Computed values

With DFT (PBE), we obtain for NaCu7O4 [#12] (under +1.5% shear between [010] and [001]) (remark: doubtful) a directional harmonic mean hole mass ⟨1/mh*⟩⁻¹ of 1.126 m₀.
Calculations on anatase HfO2 with GW (G0W0@PBEsol) yield a calculated energy band gap of 6.39 eV. In the lab, HfO2 (monoclinic, P21/c) shows a band gap of 6.0 eV (approximate).
Calculations on HgMnSSe [#160] with HSEsol yield a magnetization M of 0.00 μB per atom.
With DFT (LDA), we obtain for Ti3SiO8 [#12] a calculated energy band gap of 1.27 eV.
With PET-OMat-S (machine-learned potential), we obtain for Fe2IrPd2Ni3 [#25] a Voigt–Reuss–Hill shear modulus of 84.77 GPa and a VRH Young's modulus of 206.3 GPa.
Calculations on NaAgH2O2 [#18] (uniaxially strained by +1% along [100]) with DFT (PBEsol) yield a calculated minimum direct energy gap of 2.282 eV.
Calculations on Y2GeO5 [#15] (under biaxial strain of +1.2% in the (100) plane) with mBJ yield a calculated minimum direct energy gap of 6.462 eV.
Calculations on Cs2Au2I3Cl3 [#42] with DFT (PBE) yield an electron effective mass of 0.41 m₀.
Calculations on CoNiGeSi [#25] (uniaxially strained by +2.4% along [001]) with SCAN yield a calculated energy band gap of 0.00 eV.
With DFT (PBE), we obtain for a sheet of V2S2SeTe (remark: doubtful) a work function Φ of 4.87 eV.
With GW (G0W0@PBE), we obtain for zinc-blende ZnS [#216] (under +3.6% shear between [001] and [110]) a calculated energy band gap of 3.25 eV. When unstrained ZnS (zincblende, F-43m) is measured, the band gap is 3.8 eV (direct).
With DFT (PBEsol), we obtain for VW2CN2 [#156] a theoretical density of 13.12 g/cc, a mean nearest-neighbour (NN) spacing of 2.133 Å, an a of 2.844 Å, a c of 8.289 Å and a ⟨dNN⟩ (V site, 6-fold coordination) of 2.119 Å.